Calculated properties

In on Ge's site next to N on Ge's site in diamond-cubic Ge (Fd-3m) (at the measured lattice, charge -1, spin 1/2, about C3v symmetry, nucleus: Ge with 1 N at 2.06 Å and 3 Ge at 2.49 to 2.51 Å, with the most spin, mean of 3 alike) was studied in DD-PBE0 on HSE06 geometries (remark: the cell is far too small for this state; sensitive to the k-mesh; the isotropic part lacks core polarization), where its isotropic component of the germanium-73 hyperfine tensor equals -55.7 MHz and its b(⁷³Ge) (hyperfine tensor with A∥ = a + 2b) equals -1.88 MHz.

Hg on Si's site in zinc-blende SiGe (F-43m) (an ordered alloy, charge +1, spin 3/2, about Td symmetry, nucleus: Ge with 4 Si at 2.40 Å, 6.08 Å from the atom with the most spin, mean of 12 alike) was studied in r2SCAN on HSE06 geometries (remark: the ground state is unsure; probably depends on the cell's size; sensitive to the k-mesh; the isotropic part lacks core polarization), where its isotropic component of the germanium-73 hyperfine tensor equals -1.78 MHz and its b(⁷³Ge) (hyperfine tensor with A∥ = a + 2b) equals -0.68 MHz.